Calculated properties

KScSe2 (space group R-3m) by r²SCAN+rVV10 → mean K Bader volume 20.7 Å^3, mean Sc Bader volume 10.9 Å^3, mean Se Bader volume 35.6 Å^3